DFT results

(010) 180° domain wall in orthorhombic Pca21 HfO2, with the tetragonal pattern reversed and the polar layers in register, which is locally Pbca | LDA on r²SCAN+rVV10 geometries (remark: not checked against measurements) | wall energy: -39.9 mJ/m² | barrier to translate the whole wall by one step with each O remaining in its original cation tetrahedron: 578.7 mJ/m²
the 180° domain wall on (100) in polar orthorhombic (Pca21) ZrO2, with the tetragonal pattern kept and the polar layers in register, strained across the polar axis by 0% along a and +3% along b | r²SCAN (remark: not checked against measurements) | wall energy: 135.5 mJ/m² | barrier to translate the whole wall by one step with each O remaining in its original cation tetrahedron: 80.0 mJ/m² | polarization step across the wall, oxygen staying in its cation tetrahedron: 92.8 μC/cm²
180° domain wall parallel to (10-10) in ZnO (wurtzite, P6_3mc), IDB* (zigzag) inversion domain wall, biaxial strain -4% normal to the polar axis | LDA on r²SCAN+rVV10 geometries (remark: not checked against measurements) | wall energy: 241.6 mJ/m² | energy barrier for domain-wall motion by one step, per unit area: 439.9 mJ/m²
(100) 180° domain wall in orthorhombic Pca21 Hf0.5Zr0.5O2, with the tetragonal pattern kept and the polar layers shifted by half a cell, cations ordered in planes that alternate along c, at -1% biaxial strain across the polar axis | r²SCAN+rVV10 (remark: not checked against measurements) | wall energy: 490.6 mJ/m² | barrier to translate the whole wall by one step with each O remaining in its original cation tetrahedron: 5.7 mJ/m² | threshold field E_th for barrierless rigid DW displacement at 0 K, O ions remaining in their cation tetrahedra: 0.76 MV/cm | polarization step across the wall, oxygen staying in its cation tetrahedron: 114.2 μC/cm² | wall-normal expansion: 8 pm
the 180° domain wall on (11-20) in wurtzite AlN, the armchair inversion boundary, at +2% biaxial strain across the polar axis | r²SCAN+rVV10 (remark: not checked against measurements) | wall energy: 268.8 mJ/m² | energy barrier for domain-wall motion by one step, per unit area: 247.6 mJ/m² | threshold field for barrier-free displacement of the whole domain wall at 0 K: 23 MV/cm | ΔP (across the wall): 251.0 μC/cm²